Ba2AgSn3 [Fmmm] | DFT (r2SCAN) | C11 88.7 GPa | C12 17.0 GPa | C13 35.5 GPa | C22 52.9 GPa | C23 15.4 GPa | C33 95.5 GPa